Computed values

r2SCAN meta-GGA predicts that cleavage through a sheet of interstitial Li in the (10-10) plane of gallium nitride in P6<sub>3</sub>mc, No. 186 (wurtzite-type, Li sheet concentration 1.51 nm⁻², i.e. 1 per 4 (1×1) cells of the plane, no net charge, interplanar gap of 1.84 Å at the cut, each half ending in Ga and N, Li inside the crystal prior to cleavage) has a net Bader charge of lithium of 0.85 e, a minimum Li-N distance of 1.947 Å and a dilation normal to the plane of the sheet of 0.08 Å.